Simulation summary

1. gaseous S(O)H2, name: dihydridooxosulfur: ωB97X-D3(BJ) zero-point energy 0.586 eV